Calculated properties

When CrTa₂B₂ (space group No. 127) is calculated with r2SCAN meta-GGA, the mean Bader charge on tantalum atoms is 1.27 e, the mean Bader charge on chromium atoms is 0.24 e and the mean Bader charge on boron atoms is -1.39 e.
We ran r2SCAN meta-GGA on Sn₈NiLa₄ (space group No. 25) and found that its mean Bader charge on lanthanum atoms is 1.41 e, its mean Bader charge on nickel atoms is -0.61 e and its mean Bader charge on tin atoms is -0.63 e.
We ran r2SCAN+rVV10 on Ga2GeTe (space group I-42d) and found that its mean Bader charge on gallium atoms is 0.48 e, its mean Bader charge on germanium atoms is -0.38 e and its mean Bader charge on tellurium atoms is -0.57 e.
We ran r2SCAN meta-GGA on CoNb₆As₂ (space group No. 189) and found that its mean Bader charge on niobium atoms is 0.73 e, its mean Bader charge on cobalt atoms is -1.43 e and its mean Bader charge on arsenic atoms is -1.49 e.
When HoPSe₄ (space group No. 2) is calculated with r2SCAN+rVV10, the mean Bader charge on holmium atoms is 1.89 e, the mean Bader charge on phosphorus atoms is 0.51 e and the mean Bader charge on selenium atoms is -0.60 e.
When Ir₂Fe (space group No. 12) is calculated with r2SCAN meta-GGA, the mean Bader charge on iron atoms is 0.75 e and the mean Bader charge on iridium atoms is -0.37 e.
We ran r2SCAN+rVV10 on Bi₃In₂Rb₃ (space group No. 63) and found that its mean Bader charge on rubidium atoms is 0.72 e, its mean Bader charge on indium atoms is 0.19 e and its mean Bader charge on bismuth atoms is -0.85 e.
When dicesium cerium hexachloride (space group No. 164) is calculated with r2SCAN+rVV10, the mean Bader charge on cesium atoms is 0.88 e, the mean Bader charge on cerium atoms is 2.20 e and the mean Bader charge on chlorine atoms is -0.66 e.